Computed values

Within transition-state theory on rev-vdW-DF2//r²SCAN+rVV10, dicarbonyl(methylcyclopentadienyl)(nitrosyl)molybdenum adsorbed on a full inhibitor layer of acetic acid (bound by AcOH + NH2* → C2H3O2* + NH3; 4.3 per nm²), less one molecule per cell, on amorphous Si3N4 with 4.3 NH2 and 4.3 NH per nm² (1.16 nm² cell, gas at 10 Pa) (remark: not checked against measurements; one patch of a glass that a learned potential made; the slab has a lower form; with estimated vibrations) is found to have a log₁₀ of the equilibrium fractional surface coverage of the undissociated molecule at 250 °C, reactions excluded of -7.9. Mo(C6H6)2 adsorbed on a full inhibitor layer of aniline (bound by aniline → C6H6N* + ½ H2; 4.5 per nm²), less one molecule per cell, on pristine TiN(100) (1.78 nm² supercell, gas pressure 10 Pa) was studied in transition-state theory on optB88-vdW//r²SCAN+rVV10 (remark: not checked against measurements; a structure isn't fully relaxed; with estimated vibrations), where its log₁₀ of the equilibrium fractional surface coverage of the undissociated molecule at 250 °C, reactions excluded equals -3.9.